First-principles data

| Compound | Symmetry | System | Functional | Remark | Result |
|---|---|---|---|---|---|
| alpha-cristobalite SiO₂ (101) surface, single silanol coverage 4.9 /nm² | - | reaction O-Hf(C5H5)(NMe2)2* + iPrOH → O-Hf(C5H5)(NMe2)(OiPr)* + HNMe2 (co-reactant's ligand exchange; following O-H* + HfCp(NMe2)3 → O-Hf(C5H5)(NMe2)2* + HNMe2; the grafted Hf is bonded to one O of the surface), slab model with a 1.63 nm² lateral cell | ωB97M-V//r2SCAN+rVV10 | not checked against measurements; other bonds change too | overall reaction energy, from separated reactants to separated products -0.80 eV; energy change from separated reactants to products still adsorbed on the surface -1.34 eV; desorption energy of the gas-phase product 0.55 eV |
| InGaZnO4 | P2/m | interstitial Ga, Ga and Zn ordered in rows, charge +2, spin 1/2, about Cs symmetry, nucleus: O with 1 Zn at 2.04 Å and 3 In at 2.10 to 2.16 Å, 2.1 Å from the atom with the most spin, mean of 2 alike | r2SCAN on HSE06 geometries | this charge is never the stable one; the sign means little, as η is near 1 | e²qQ/h for ¹⁷O -1.71 MHz |